Calculated properties

| Compound | Case | Method | Remark | Maximum energy along the proposed path relative to the separately adsorbed products [eV] |
|---|---|---|---|---|
| decomposition of SiH3CH3* to SiH2CH3* + H* over silicon-terminated NbSi2(10-12) with preadsorbed chlorine (9.1 atoms/nm²) | simulation cell of 1.53 nm² in the surface plane | optB88-vdW//rev-vdW-DF2 | the same calculation in rev-vdW-DF2 missed its lab check on clean surfaces' barriers; the surface itself rearranges; the layer rearranges into a higher form than its reference, and a lower one may exist; the layer rearranges into a lower form than its reference; the layer has a lower arrangement that the search missed; the search may have missed a lower arrangement of the layer; may include a further rebuilding of the surface; the barrier may be far too high, as the top wasn't joined to the reactant; getting through the layer probably has a higher barrier; no saddle, as the path falls straight to the products | 0.56 |